{"formula": "ordered Ge0.5Si0.5O2 (100) surface", "sg": "Pmn2_1", "case": "d_slab = 5.5 Å", "xc": "rigid-ion Morse (force field)", "surface energy γ [J/m^2]": 1.26}
{"formula": "BaAg2SnSe4 (001) surface", "sg": "I222", "case": "d_slab = 8.6 Å", "xc": "GGA-PBEsol", "remark": "doubtful: it includes the strain energy of another functional's geometry", "surface energy γ [J/m^2]": 0.30}
{"formula": "NaCl-type YSb (110) surface", "case": "d_slab = 8.7 Å", "xc": "optB88-vdW", "surface energy γ [J/m^2]": 1.21}
{"formula": "B3 AlAs (110) surface", "case": "d_slab = 22.3 Å", "xc": "GGA-PBE", "surface energy γ [J/m^2]": 0.71}
{"formula": "ordered MgS0.5Se0.5 (110) surface", "sg": "P4/mmm", "case": "d_slab = 5.3 Å", "xc": "r²SCAN", "surface energy γ [J/m^2]": 0.37}
{"formula": "ordered Hf0.5Zr0.5C (11-20) surface", "sg": "R-3m", "case": "d_slab = 8.3 Å", "xc": "PET-MAD-S 1.6 (machine-learned potential)", "surface energy γ [J/m^2]": 3.65}
{"formula": "Mg3P2 (11-20) surface", "sg": "P-3m1", "case": "d_slab = 12.4 Å", "xc": "SevenNet-0 (machine-learned potential)", "surface energy γ [J/m^2]": 0.80}
{"formula": "Mg (001) surface", "sg": "Fm-3m", "case": "d_slab = 15.8 Å", "xc": "MEAM (force field)", "surface energy γ [J/m^2]": 0.80, "measured": "Mg (P63/mmc): mean surface energy = 0.79 J/m²"}
{"formula": "ordered Sr0.5Ca0.5Br2 (11-20) surface", "sg": "R-3m", "case": "d_slab = 10.4 Å", "xc": "RPBE", "remark": "doubtful: it includes the strain energy of another functional's geometry", "surface energy γ [J/m^2]": 0.08}
{"formula": "Mo3Al (010) surface", "sg": "Immm", "case": "d_slab = 6.6 Å", "xc": "PET-MAD-S 1.6 (machine-learned potential)", "surface energy γ [J/m^2]": 2.75}
{"formula": "NbW2Mo2 (010) surface", "sg": "Cm", "case": "d_slab = 6.8 Å", "xc": "SevenNet-l3i5 (machine-learned potential)", "surface energy γ [J/m^2]": 2.71}
{"formula": "GaSb-I (110) surface", "case": "d_slab = 12.8 Å", "xc": "DFT-LDA", "surface energy γ [J/m^2]": 0.66}